BiSb₃SeSTe₄, freestanding sheet | DFT (PBEsol) | ΔE_mix vs. isostructural 2D BiSb₃Se₂Te₄ and 2D BiSb₃S₂Te₄ 1.664 meV atom⁻¹